Q: What does r2SCAN ΔSCF on r2SCAN+rVV10 geometries give for a surface O atom (bonded to O and 2 Al; 2.3 Å below the adsorbate-free surface's top heavy atom) beside reacted F2 (split into 2 × F (on Al)) on amorphous Al2O3 with 7.2 OH per nm² (coverage 0.90 per nm²) (remark: its lab check passed, but had no case like this; one small patch, and a learned potential made the glass; the surface is metastable, as it has a lower form; other products may be lower)?
A: The initial-state contribution to the substrate-referenced oxygen 1s binding-energy shift is 2.55 eV.

Q: What does r2SCAN ΔSCF on r2SCAN+rVV10 geometries give for an O atom (in C9H17N2O3Zr; bonded to H and O; accepting an H bond from O, donating an H bond to O) of the adsorbed product of the step O-Zr(C5H5)(NMe2)2* + O3 → O-Zr(C5H5)(NMe2)(NMeCH2-OOOH)* (earlier: ZrCp(NMe2)3 binds at O-H and loses NMe2 as HNMe2) on α-cristobalite SiO$_{2}$(101) with 4.9 Q³ silanols/nm² (coverage 0.61 per nm²) (remark: its lab check passed, but had no case like this; the product may have lower forms)?
A: The initial-state contribution to the substrate-referenced oxygen 1s binding-energy shift is 1.46 eV.

Task: estimate the r2SCAN ΔSCF on r2SCAN+rVV10 geometries result for an O atom (bonded to Ru, and to In of the surface) of intact adsorbed RuO4 on bare non-crystalline InGaZnO$_{4}$ (coverage 0.86 per nm²) (remark: not checked against measurements; one small patch, and a learned potential made the glass).
Answer: ΔBE_initial(O 1s) vs. O bonded to Ru in RuO$_{4}$(g) -0.58 eV

Task: estimate the r2SCAN ΔSCF on r2SCAN+rVV10 geometries result for an O atom (in C2H5O3Zn; bonded to H and O; accepting an H bond from O, donating an H bond to O) of the adsorbed product of the step O-ZnEt* + O3 → O-Zn(CH2CH2-OOOH)* (earlier: ZnEt2 binds at O-H and loses Et as C2H6) on hydroxylated wurtzite ZnO(0001), with 5.6 bridging OH per nm² (coverage 0.92 per nm²) (remark: not checked against measurements; the slab has an unscreened polarization field; the product may have lower forms).
Answer: O 1s core-level shift in the initial-state approximation (referenced to O bonded to O in gas-phase O$_{3}$) -3.50 eV